| Crystal | Space group | System | Functional | Remark | Result | experiment |
|---|---|---|---|---|---|---|
| Ga5N2Sb3 | C2 | - | DFT-PBEsol | - | energy of formation -0.07 eV per atom | - |
| rhombohedral ordered Zr₀.₅Ti₀.₅N (112̄0) | R3̄m | t_film = 9.3 Å | DFT-PBE | - | work function 2.35 eV | - |
| 4H-Ag (0001) | P6₃/mmc | t_film = 12.1 Å | WC | doubtful: it includes the strain energy of another functional's geometry | surface energy 0.97 J/m² | Ag (Fm-3m): mean surface energy 1.14 J/m² (crystal-vapor) |
| TiVC2 | P4/mmm | - | PET-OMAD-S (machine-learned potential) | - | energy of formation -0.74 eV per atom | - |
| D022 Pd₃Ta (100) | - | t_film = 7.9 Å | DFT-PBE | - | density of states within about 0.2 eV of the Fermi level 0.843 states/eV per atom | - |
| PtCoOSe | R3m | (11-20) surface, 7.7 Å film | DFT-PBEsol | - | surface energy 0.66 J/m² | - |
| orthorhombic O₄TaV | Cmmm | - | DFT-PBE | - | lattice constant a 6.617 Å; lattice constant b 6.742 Å; lattice constant c 3.036 Å; density 7.255 g/cm³; mean distance to the nearest neighbour 2.003 Å; shortest distance between two atoms 1.996 Å | - |
| CaCu5 | P6/mmm | neutral Cu interstitial, 36-atom cell, Cu-rich | DFT (r2SCAN) | doubtful: it includes the strain energy of another functional's geometry | defect formation energy 1.09 eV | - |
| monoclinic O₃PbSe | P2₁/m | sheet, number of layers: 1 | HSE06@PBE | - | theoretical band gap 4.87 eV | bulk O3PbSe (P21/m): band gap 3.17 eV |
| orthorhombic CoFeNiPt | Pmmm | - | EAM (force field) | - | bulk modulus 185 GPa | - |
| AgBP2S6 | C2 | sheet, 2 layers | rVV10 | - | theoretical smallest direct gap 1.160 eV | - |
| monoclinic ordered Mg₀.₅Cd₀.₅Cl₂ | C2/m | sheet, 2 ML | PBE+D3(BJ) | - | ionization potential 7.89 eV | - |
| paraelectric ISSb | - | silicon-on-antimony substitution, 1/8 substitution | rev-vdW-DF2 | - | net spin moment of the cell 0.999 μB; largest spin moment on one atom 0.225 μB | - |
| 1T-PtSe₂ | - | sheet, 2 ML | r²SCAN+rVV10 | - | electron affinity 4.71 eV | - |
| cubic CTa (110) | - | t_film = 9.4 Å | DFT-PBEsol | - | mean distance to the nearest neighbour 2.160 Å; distance between the film's outermost nuclei 7.901 Å; shortest distance between two atoms 2.091 Å | - |
| monoclinic ordered Ta₀.₅Nb₀.₅W | P2/m | neutral niobium antisite on the tungsten site, 32-atom simulation cell | DFT-PBEsol | - | density of states within about 0.4 eV of the Fermi level 0.694 states/eV per atom | - |
| HgTe | F-43m | (110) surface, 11.8 Å film | hybrid DFT (HSE06) | - | ionization potential 5.35 eV | HgTe (F-43m): ionisation energy 5.5 eV (photoelectric threshold) |
| tetragonal HfO₈TiZr₂ | I4̄ | neutral oxygen-site vacancy (4-fold site), 24-atom simulation cell, with respect to the elemental phases | RPBE | doubtful: it includes the strain energy of another functional's geometry | defect formation energy 5.11 eV | - |
| fluorite-type Ga₂Pt | Fm3̄m | cobalt-on-platinum substitution, 1/8 substitution | DFT-PBEsol | doubtful | substitution energy 1.19 eV | - |
| YScAlN3 | P3m1 | (11-20) surface, 7.9 Å film | DFT-PBEsol | doubtful: it includes the strain energy of another functional's geometry | surface energy 2.33 J/m² | - |
| trigonal C₂PtRb₂ | P3̄m1 | - | DFT-PBEsol | doubtful | mean electronic relative permittivity 7.470; long-wavelength refractive index (mean over directions) 2.733 | - |
| tetragonal NiSi₂Ti | P4/mmm | neutral silicon antisite on the titanium site, 32-atom simulation cell | DFT-PBE | - | density of states within about 0.4 eV of the Fermi level 0.498 states/eV per atom | - |
| KNaH2Se2 | Pm | - | mBJ | - | mean electron mass 0.54 electron masses | - |
| InGaSSe | - | neutral Se vacancy in a sheet, 36-atom cell | DFT-PBEsol | doubtful | electron affinity 4.74 eV | - |
| tetragonal Ag₂CaP₂ | I4/mmm | - | DFT-PBE | - | theoretical band gap 0.00 eV | - |
| monoclinic AgAlO₁₂Sb₄ | P2/m | tin-on-antimony substitution (site 2 of 2), 25% Sn doping | DFT-PBEsol | doubtful | density of states within about 0.4 eV of the Fermi level 0.193 states/eV per atom | - |
| orthorhombic CHfZr | Pmn2₁ | molybdenum-on-hafnium substitution, 1/8 substitution | DFT (r2SCAN) | - | substitution energy 0.82 eV | - |
| rhombohedral As₃Ga₂In₃Sb₂ (112̄0) | R3m | t_film = 8.8 Å | SCAN | - | ionization potential 4.95 eV | - |
| monoclinic ordered Ga₀.₂₅Al₀.₇₅ | P2₁/m | - | DFT-PBE | - | shortest distance between two atoms 2.845 Å | - |
| trigonal C₅Mo₂TaW₂ | P3m1 | manganese-on-tungsten substitution (site 1 of 2), 16.7% Mn doping | DFT-PBEsol | - | lattice constant a 2.903 Å; lattice constant c 14.08 Å; mean distance from the doped site to its 6 nearest neighbours 2.128 Å; change in volume per atom -1.431 % | - |
| rhombohedral GaInO₃ (0001) | R3̄ | t_film = 19.1 Å | DFT-PBEsol | doubtful: it includes the strain energy of another functional's geometry | surface energy 1.22 J/m² | - |
| TlI | Cmcm | sheet, 1 layer | HSE06@PBE | - | theoretical band gap 3.41 eV | bulk TlI (Cmcm): band gap 2.79 eV |